Within r2SCAN on HSE06 geometries, a fluorine interstitial defect in Ga1 N1 (charge 0, spin 1/2, about Cs symmetry, nucleus: Ga with 1 F at 1.87 Å and 3 N at 1.90 to 1.92 Å, 3.03 Å from the atom with the most spin) (remark: this charge is never the stable one; the isotropic part lacks core polarization; in a test radical the isotropic part was over 25% off the all-electron value) is found to have an isotropic hf interaction constant a of ⁶⁹Ga of -3.24 MHz and an axial hyperfine coupling constant b of ⁶⁹Ga (with A∥ = a + 2b) of 0.13 MHz.